{"formula": "Na2AuBi3ZrS8", "sg": "C2/m", "xc": "HSE06", "volume per atom [Å³ per atom]": 24.7}
{"formula": "Ga3InCo2Y4", "sg": "Cm, no. 8", "case": "uniaxial [010] strain of +3%", "xc": "PBEsol", "volume per atom [Å³ per atom]": 20.5}
{"formula": "Co2PtAl5", "sg": "I4/mmm, no. 139", "xc": "r²SCAN", "elastic constant C33 [GPa]": 165.4, "elastic constant C44 [GPa]": 88.52, "Poisson's ratio from the Hill-averaged bulk and shear moduli": 0.328, "polycrystalline longitudinal elastic wave velocity vl [km s⁻¹]": 5.901, "polycrystalline transverse sound velocity [km s⁻¹]": 2.986, "Debye temperature (elastic) [K]": 423.1}
{"formula": "Cd5Sn3", "sg": "P4/mmm", "xc": "HSE06", "remark": "doubtful: it relaxed to a cell whose proportions differ from the given one's by over 8%", "formation energy from the elements [eV atom⁻¹]": 0.09}
{"formula": "LiMg3Ba4", "sg": "P4/mmm, no. 123", "xc": "PBEsol", "DOS near EF (about ±0.2 eV) [states/eV per atom]": 0.980, "Voigt–Reuss–Hill shear modulus [GPa]": 9.38, "Hill Young's modulus EH [GPa]": 23.43, "elastic constant C11 [GPa]": 20.78, "elastic constant C12 [GPa]": 14.37, "elastic constant C13 [GPa]": 11.39}
{"formula": "BaHSeI", "sg": "P63mc", "case": "on the lattice of BaHSI", "xc": "r²SCAN", "me* [mₑ]": 0.74}
{"formula": "BaAsO3", "sg": "Fm-3m, no. 225", "xc": "PBEsol", "formation energy from the elements [eV atom⁻¹]": -2.02}
{"formula": "V2ZrHfC2N2", "sg": "C2/m, no. 12", "xc": "SevenNet-0 (machine-learned potential)", "lowest zone-center optical phonon frequency (negative if imaginary) [cm⁻¹]": -159.9}